* Al2Pt3La (P6/mmm): r²SCAN volume per atom 18.1 Å^3/atom